First-principles data

bilayer PbSb2Te4 by r2SCAN+rVV10 (remark: this method failed a lab check: work of separation) -> work of separation 0.319 J/m²